First-principles data

Compound & Case & Method & Remark & Result \\
\hline
monoclinic ZrO$_{2}$ & Zn$_\text{Zr}$ center, charge -1, spin 1/2, about C1 symmetry, nucleus: Zn with 3 O at 2.00 to 2.05 Å, part of the defect, 2.6 Å from the atom with the most spin & PBEsol on HSE06 geometries & this charge is never the stable one; the isotropic part lacks core polarization & ⁶⁷Zn isotropic hyperfine interaction A$_{iso}$ -8.61 MHz; axial hyperfine parameter b(⁶⁷Zn) (where A∥ = a + 2b) 1.37 MHz \\
hydroxylated hexagonal La2O3(0001), with 10.0 OH per nm² & C atom (in C6H17HfN2O; bonded to 3 H and N; one of 2 alike) of the adsorbed product of the step O-Hf(NEtMe)3* + H2O → O-Hf(NEtMe)2(OH)* + HNEtMe (earlier: Hf(NEtMe)4 binds at O-H and loses NEtMe as HNEtMe), coverage 0.83 per nm² & r2SCAN on r2SCAN+rVV10 geometries & one of several forms of this termination; the surface is metastable, as it has a lower form; the product may have lower forms; a little less sure, as it converged slowly & q$_{Bader}$(C) with the core hole (hole charge included) -0.73 e; Bader electrons gained by the adsorbate upon core-hole creation (overestimates the charge transfer) 0.13 \\
adlayer of MeCp on Al-terminated D023-ZrAl3(110) & supercell area of 2.45 nm² & rev-vdW-DF2 & - & surface work function at 1.6 adsorbates/nm² 3.79 eV; average net Bader charge on each adsorbate at 1.6 nm^-2 -0.80 e; surface work function at 2.0 adsorbates/nm² 3.82 eV; average net Bader charge on each adsorbate at 2.0 nm^-2 -0.81 e; surface work function at 2.4 adsorbates/nm² 3.82 eV; average net Bader charge on each adsorbate at 2.4 nm^-2 -0.80 e \\
pair of Pt(111) electrodes separated by amorphous Al$_{2}$O$_{3}$ & O atom (bonded to 4 Al at 1.82 to 2.16 Å; 2.8 Å into the amorphous Al2O3 from the electrode's outer plane) in a stack & r2SCAN & one small model of the interface & ground-state net Bader charge on the oxygen atom -1.72 e; number of screening electrons drawn onto the core-hole atom in states within roughly 1 eV of the Fermi energy -0.01 \\